DFT results

Calculations on R-3m PdCoO2(01-15) on P63mc CdSe(10-10) with r2SCAN+rVV10 with HSE06 band edges (remark: this method failed a lab check: a barrier's change between two metals on one substrate) yield a barrier height ΦBn of -0.154 eV and a barrier height ΦBp of 1.61 eV.